We ran DFT-r2SCAN on the (230) surface of Cu2ZnSiS4 (Pmn21) (ending in half a plane of Cu2ZnSiS4 over Cu2ZnSiS4) and found that its surface formation energy is 0.5 J/m^2.

When the Ti$_2$O$_3$(011) surface (Immm, no. 71) (top layer O, then Ti, O and Ti) is calculated with r²SCAN+U, the surface formation energy is 1.0 J/m^2.

When the (110) surface of TmPdGa2 (Cmcm) (ending in Tm over Pd) is calculated with DFT-r2SCAN, the surface formation energy is 1.6 J/m^2.

We ran r²SCAN+U on the NaMn$_2$H$_2$Si$_3$BO$_{11}$(001) surface (P$\bar{1}$, no. 2) (top layer H (out of NaH), then O, B, O, HO, O, O, Na (out of NaH), Si, Si and O) and found that its surface formation energy is 0.5 J/m^2.

We ran DFT-r2SCAN on the BaMn$_3$(PO$_4$)$_3$(010) surface (Imma, no. 74) (top layer half a plane of O, then half a plane of BaPO$_2$, half a plane of O and MnO$_2$) and found that its surface formation energy is 0.6 J/m^2.

When the (001) surface of SrMnO3 (C2221) (ending in half a plane of SrO over O and Mn) is calculated with r²SCAN+U, the surface formation energy is 1.5 J/m^2.

We ran DFT-r2SCAN on the Gd$_2$Ge$_2$O$_7$(110) surface (C2/m, no. 12) (top layer 2 O, then Gd) and found that its surface formation energy is 1.0 J/m^2.

We ran DFT-r2SCAN on the Mn$_3$Ir(10$\bar{1}$0) surface (P6$_3$/mmc, no. 194) (top layer 2 Mn, then MnIr) and found that its surface formation energy is 1.7 J/m^2.

We ran r²SCAN+rVV10 on the C$_8$H$_4$ClN$_2$OTl(001) surface (P2$_1$/c, no. 14) (top layer half a plane of H, then Cl) and found that its surface formation energy is 0.1 J/m^2.

When the UO$_2$(IO$_3$)$_2$(001) surface (P2$_1$/c, no. 14) (top layer O, then I, half a plane of O and O) is calculated with DFT-r2SCAN, the surface formation energy is 0.3 J/m^2.

We ran DFT-r2SCAN on the La$_2$W$_2$Si$_2$C(100) surface (C2/m, no. 12) (top layer half a plane of C, then La) and found that its surface formation energy is 1.9 J/m^2.

We ran r²SCAN+U on the double perovskite Nd$_2$CoMnO$_6$(111) surface (top layer O, then 3 O) and found that its surface formation energy is 1.4 J/m^2.

When the (101) surface of SrNi2P2 (I4/mmm) (ending in P over Ni) is calculated with DFT-r2SCAN, the surface formation energy is 0.9 J/m^2.

When the NiPd$_5$(100) surface (P4/mmm, no. 123) (top layer half a plane of NiPd$_2$, then 3 Pd) is calculated with DFT-r2SCAN, the surface formation energy is 1.8 J/m^2.

We ran DFT-r2SCAN on the Ti$_3$O$_3$N$_2$(100) surface (Cmcm, no. 63) (top layer Ti$_3$O$_3$N$_2$, then Ti$_3$O$_3$N$_2$) and found that its surface formation energy is 1.1 J/m^2.

We ran DFT-r2SCAN on the B19 TiPt(100) surface (Pmma, no. 51) (top layer TiPt, then TiPt) and found that its surface formation energy is 1.9 J/m^2.